crystal & system & theory & remark & Si height above the topmost atoms of the clean surface [Å] & Si displacement from the ideal lattice site [Å] & nearest Si–Si distance for the Si atom [Å] & d_min(Si–Ti) [Å] & Si Bader charge [e] & maximum atomic displacement d_max in the host [Å] \\
\hline
TiSi(210) (Si/Ti termination) with one Ti atom 3.1 Å below the surface replaced by Si & a > c > b, Si off-site after relaxation & rev-vdW-DF2 & a host atom moved far off its site & -1.67 & 1.72 & 2.34 & 2.51 & -0.63 & 1.38 \\